Calculated properties

Calculations on a C-for-Hf substitution in monoclinic hafnia (orientationally averaged, 1×10²⁰ cm⁻³ defects in the -4 charge state, C displaced on relaxation into an interstitial–vacancy-like pair, without phonon–carrier scattering) with PBEsol (partly with r2SCAN force constants) + T-matrix and Boltzmann transport (remark: the same calculation in r2SCAN missed its lab check on dopants that give free carriers; the defect's scattering is probably a little low; the host's anharmonic force constants fit less well than usual) yield a lattice thermal conductivity at 300 K (free paths limited by boundaries to 20 nm) of 3.94 W/(m K), a lattice thermal conductivity at 300 K (free paths limited by boundaries to 100 nm) of 5.45 W/(m K) and a lattice thermal conductivity at 300 K (free paths limited by boundaries to 1000 nm) of 7.30 W/(m K).

With r2SCAN + T-matrix and Boltzmann transport, we obtain for interstitial Ni in silicon (Si) (neutral charge state) (remark: this method missed its lab check; rough, as an atom is too loosely held to be harmonic) a lattice thermal conductivity at 300 K (1e17 defects/cm³) of 164 W/(m K), a lattice thermal conductivity at 300 K (1e18 defects/cm³) of 161 W/(m K), a lattice thermal conductivity at 300 K (1e19 defects/cm³) of 138 W/(m K), a lattice thermal conductivity at 300 K (1e20 defects/cm³) of 77.9 W/(m K) and a lattice thermal conductivity at 300 K (1e21 defects/cm³) of 29.5 W/(m K).

Calculations on a Cu-for-Si substitution in 4H-silicon carbide (4H polytype, neutral defect on the hexagonal Si site with 3 unpaired electrons, orientational average) with HSE06 (partly with r2SCAN force constants) + T-matrix and Boltzmann transport (remark: the same calculation in r2SCAN missed its lab check; leaves out scattering by the defect's spin or reorientation; from a small supercell, whose images affect the defect strongly) yield a lattice thermal conductivity at 300 K (1e17 defects/cm³) of 469 W/(m K), a lattice thermal conductivity at 300 K (1e18 defects/cm³) of 447 W/(m K), a lattice thermal conductivity at 300 K (1e19 defects/cm³) of 361 W/(m K) and a lattice thermal conductivity at 300 K (1e20 defects/cm³) of 203 W/(m K).

Calculations on a Zr-for-Ga substitution in indium gallium zinc oxide (ZnInGaO4) (R3m, rhombohedral) (orientationally averaged, ordered configuration, +1 charge state, without scattering by free carriers) with PBEsol (partly with r2SCAN force constants) + T-matrix and Boltzmann transport (remark: the same calculation in r2SCAN missed its lab check on dopants that give free carriers; the defect's scattering is probably a little low; the real, disordered material conducts heat much less well) yield a lattice thermal conductivity at 300 K (1e17 defects/cm³) of 23.2 W/(m K), a lattice thermal conductivity at 300 K (1e18 defects/cm³) of 23.2 W/(m K), a lattice thermal conductivity at 300 K (1e19 defects/cm³) of 23.1 W/(m K), a lattice thermal conductivity at 300 K (1e20 defects/cm³) of 22.0 W/(m K) and a lattice thermal conductivity at 300 K (1e21 defects/cm³) of 17.0 W/(m K).

With PBEsol (partly with r2SCAN force constants) + T-matrix and Boltzmann transport, we obtain for Li on Mg's site in MgO (Fm-3m) (charge -1, no free-carrier scattering, 1e20 defects/cm³) (remark: the same calculation in r2SCAN missed its lab check on dopants that give free carriers; the defect's scattering is probably a little low) a lattice thermal conductivity at 300 K (free paths limited by boundaries to 20 nm) of 18.4 W/(m K), a lattice thermal conductivity at 300 K (free paths limited by boundaries to 100 nm) of 30.0 W/(m K) and a lattice thermal conductivity at 300 K (free paths limited by boundaries to 1000 nm) of 40.6 W/(m K).

With r2SCAN + T-matrix and Boltzmann transport, we obtain for W on Ga's site in wurtzite GaN (P63mc) (charge +3, no free-carrier scattering, 1e20 defects/cm³, averaged over directions) (remark: this method missed its lab check on dopants that give free carriers; the defect's scattering is probably a little low) a lattice thermal conductivity at 300 K (free paths limited by boundaries to 20 nm) of 13.7 W/(m K), a lattice thermal conductivity at 300 K (free paths limited by boundaries to 100 nm) of 25.7 W/(m K) and a lattice thermal conductivity at 300 K (free paths limited by boundaries to 1000 nm) of 45.9 W/(m K).

Calculations on interstitial Fe in aluminum nitride (AlN) (uncharged, 2 unpaired electrons per defect, mean over crystal directions) with PBEsol (partly with r2SCAN force constants) + T-matrix and Boltzmann transport (remark: the same calculation in r2SCAN missed its lab check; leaves out scattering by the defect's spin or reorientation) yield a lattice thermal conductivity at 300 K (1e17 defects/cm³) of 312 W/(m K), a lattice thermal conductivity at 300 K (1e18 defects/cm³) of 303 W/(m K), a lattice thermal conductivity at 300 K (1e19 defects/cm³) of 247 W/(m K), a lattice thermal conductivity at 300 K (1e20 defects/cm³) of 123 W/(m K) and a lattice thermal conductivity at 300 K (1e21 defects/cm³) of 39.6 W/(m K).

With PBEsol (partly with r2SCAN force constants) + T-matrix and Boltzmann transport, we obtain for a F-for-O substitution in corundum (aluminum oxide) (orientationally averaged, 1×10²⁰ cm⁻³ defects in the -1 charge state, F displaced on relaxation into an interstitial–vacancy-like pair, without phonon–carrier scattering) (remark: the same calculation in r2SCAN missed its lab check on dopants that give free carriers; the defect's scattering is probably a little low) a lattice thermal conductivity at 300 K (with only the defect's force-constant change) of 24.5 W/(m K).

With r2SCAN + T-matrix and Boltzmann transport, we obtain for Ca on Ga's site in beta-Ga2O3 (C2/m) (octahedral Ga site, charge -1, no free-carrier scattering, averaged over directions) (remark: this method missed its lab check on dopants that give free carriers; the defect's scattering is probably a little low) a lattice thermal conductivity at 300 K (1e17 defects/cm³) of 18.7 W/(m K), a lattice thermal conductivity at 300 K (1e18 defects/cm³) of 18.7 W/(m K), a lattice thermal conductivity at 300 K (1e19 defects/cm³) of 18.5 W/(m K), a lattice thermal conductivity at 300 K (1e20 defects/cm³) of 16.6 W/(m K) and a lattice thermal conductivity at 300 K (1e21 defects/cm³) of 10.5 W/(m K).

Calculations on the oxygen monovacancy (V_O) in monoclinic zirconium dioxide (P21/c, monoclinic) (threefold-coordinated O site, +2 charge state, free-carrier scattering neglected, defect concentration 1×10²⁰ cm⁻³, lattice parameters a < b < c) with HSE06 (partly with r2SCAN force constants) + T-matrix and Boltzmann transport (remark: the same calculation in r2SCAN missed its lab check on dopants that give free carriers; the defect's scattering is probably a little low; the host's anharmonic force constants fit less well than usual; a lower structure may have been missed; this charge state may not be the stable one) yield a lattice thermal conductivity at 300 K (along a) of 9.31 W/(m K), a lattice thermal conductivity at 300 K (along b) of 11.0 W/(m K) and a lattice thermal conductivity at 300 K (perpendicular to a and b) of 8.26 W/(m K).

Calculations on substitutional In in cubic diamond (carbon) (1 × 10^20 defects per cm^3, each with charge +1 and 2 unpaired electrons, no phonon scattering by free carriers) with r2SCAN + T-matrix and Boltzmann transport (remark: this method missed its lab check on dopants that give free carriers; leaves out scattering by the defect's spin or reorientation; rough, as its spin state depends on the k-points) yield a lattice thermal conductivity at 300 K (free paths limited by boundaries to 20 nm) of 57.2 W/(m K), a lattice thermal conductivity at 300 K (free paths limited by boundaries to 100 nm) of 135 W/(m K) and a lattice thermal conductivity at 300 K (free paths limited by boundaries to 1000 nm) of 218 W/(m K).

With HSE06 (partly with r2SCAN force constants) + T-matrix and Boltzmann transport, we obtain for interstitial Fe in bixbyite In2O3 (Ia-3) (charge +2, 4 unpaired electrons, no free-carrier scattering, 1e20 defects/cm³) (remark: the same calculation in r2SCAN missed its lab check on dopants that give free carriers; the defect's scattering is probably a little low; leaves out scattering by the defect's spin or reorientation; may not be converged in the phonon mesh; rough, as an atom is too loosely held to be harmonic; rough, as it relaxed to another structure than r2SCAN's; that move may be an artifact of one k-point) a lattice thermal conductivity at 300 K (with only the defect's force-constant change, as if it had no mass) of 7.89 W/(m K).

With HSE06 (partly with r2SCAN force constants) + T-matrix and Boltzmann transport, we obtain for a F-for-P substitution in indium(III) phosphide (InP) (defect charge +2, F in a relaxed off-site position, scattering by free carriers excluded, 1e20 defects per cm³) (remark: the same calculation in r2SCAN missed its lab check on dopants that give free carriers; the defect's scattering is probably a little low; rough, as a distortion around the defect is nearly unstable) a lattice thermal conductivity at 300 K (with only the defect's force-constant change) of 15.4 W/(m K).

With r2SCAN + T-matrix and Boltzmann transport, we obtain for a Be-for-Ga substitution in gallium(III) arsenide (GaAs) (-1 charge state, 1 × 10²⁰ defects per cm³, excluding phonon scattering by free carriers) (remark: this method missed its lab check on dopants that give free carriers; the defect's scattering is probably a little low) a lattice thermal conductivity at 300 K (free paths limited by boundaries to 20 nm) of 6.07 W/(m K), a lattice thermal conductivity at 300 K (free paths limited by boundaries to 100 nm) of 12.7 W/(m K) and a lattice thermal conductivity at 300 K (free paths limited by boundaries to 1000 nm) of 23.4 W/(m K).

Calculations on interstitial Cr in cubic boron arsenide (F-43m, cubic) (charge q = 0, n_def = 1×10²⁰ cm⁻³) with HSE06 (partly with r2SCAN force constants) + T-matrix and Boltzmann transport (remark: the same calculation in r2SCAN missed its lab check; from a small supercell, whose images affect the defect strongly) yield a lattice thermal conductivity at 300 K (with only the defect's force-constant change, as if it had no mass) of 131 W/(m K).

Calculations on a vacancy on In's site in wurtzite InN (P63mc) (charge -3, no free-carrier scattering, averaged over directions) with HSE06 (partly with r2SCAN force constants) + T-matrix and Boltzmann transport (remark: the same calculation in r2SCAN missed its lab check on dopants that give free carriers; the defect's scattering is probably a little low; rough, as it's largely extrapolated to long waves; a lower structure may have been missed; this charge state may not be the stable one) yield a lattice thermal conductivity at 300 K (1e21 defects/cm³) of 10.7 W/(m K).